Computed values

[rSCAN] Cd2SeTe in P-4m2 (remark: doubtful: it includes the strain energy of another functional's geometry): E − E(P3m1) = -6.12 meV per atom
[HSE06@PBE] SnSi4 in Cm: computed minimum direct band gap = 1.048 eV